Computed values

trigonal MgHg₂S₃ [P3m1] was studied in SevenNet-l3i5 (machine-learned potential), where its formation energy equals -0.55 eV per atom.
Within r2SCAN+D3(BJ), LiAsBr4 [C2/m] (remark: doubtful: it includes the strain energy of another functional's geometry) is found to have a formation energy of -1.06 eV per atom.
Within optB88-vdW, hexagonal Sc₂InC [P6₃/mmc] (remark: doubtful: it includes the strain energy of another functional's geometry) is found to have a formation energy of -0.65 eV per atom.
Within revTPSS, trigonal ZrWTi₂N₄ [P3̄m1] (remark: doubtful: it includes the strain energy of another functional's geometry) is found to have a formation energy of -1.16 eV per atom.